Simulation summary

* CdBeTe2 (I-42d), F_Te: r2SCAN+rVV10 with HSE06 band edges (+/-) thermodynamic transition level above the valence band edge 1.09 eV, (+/-) thermodynamic transition level below the conduction band edge 1.64 eV, (-/3-) thermodynamic transition level above the valence band edge 2.53 eV, (-/3-) thermodynamic transition level below the conduction band edge 0.20 eV
* YZn3N3 (P63/mmc), interstitial H: DFT-HSE06 (+/0) thermodynamic transition level above the valence band edge 1.84 eV, (+/0) thermodynamic transition level below the conduction band edge 0.00 eV
* Zn2V2O7 (P-1), (001) surface, ending in O over O and Zn: DFT-r2SCAN average surface stress (fxx + fyy)/2 (positive in tension) 1.4 N/m
* V3Ir2Pt (P4/mmm), (001) surface, ending in half a plane of Pt over V: DFT-r2SCAN WF 4.41 eV
* NixCu1−xWO4 (x = 0.625) (P2/c), random substitutional alloy: DFT-HSE06 calculated energy gap 3.09 eV
* Ra2B5O9I (Pnn2), O_i: r2SCAN with HSE06 band edges (remark: further charges may be stable) (0/2-) thermodynamic transition level above the valence band edge 2.55 eV, (0/2-) thermodynamic transition level below the conduction band edge 2.80 eV
* C13H14Cl2N2Pb (P21/m): r2SCAN+rVV10 energy above the hull (EAH) 153 meV per atom, cohesive energy 4.80 eV atom⁻¹, ρ_calc 2.30 g/cm³, formation energy with SOC -0.162 eV atom⁻¹
* zircon-type ZrSiO4, Mg interstitial migration, doubly positive: DFT-r2SCAN migration barrier along [0 0 1] 0.33 eV, upper-bound migration barrier for 3D percolation 2.13 eV